Simulation summary

When a free-standing (011) film of 5 cation layers cut from polar orthorhombic (Pmn21) HfO2 (indexed on a 3.4 × 5.1 × 3.8 Å cell, with 2 H2O taken up on each face per 43 Å² cell, faces named by its polarization as cut) is calculated with r²SCAN on r²SCAN+rVV10 geometries (remark: not checked against measurements), the parent bulk phase energy with the monoclinic (P21/c) bulk set to zero is 125.0 meV per cation.
We ran one-shot HSE06 on r²SCAN+rVV10 orbitals and geometries on a free-standing (110) film of 2 cation layers cut from non-polar orthorhombic (Pbcn) Hf0.5Zr0.5O2 (indexed on a 5.0 × 5.7 × 5.2 Å cell, Hf and Zr in alternate planes, bare) (remark: not checked against measurements) and found that its parent bulk phase energy with the monoclinic (P21/c) bulk set to zero is 82.6 meV per cation.
When a vacuum-separated ZrO2 (111) slab containing 5 cation planes and constructed from the non-centrosymmetric orthorhombic structure (space group Pca2_1) (polar axis c, with 2 H2O taken up on each face per 46 Å² cell) is calculated with one-shot HSE06 on r²SCAN+rVV10 orbitals and geometries (remark: not checked against measurements), the parent bulk phase energy with the monoclinic (P21/c) bulk set to zero is 62.4 meV per cation.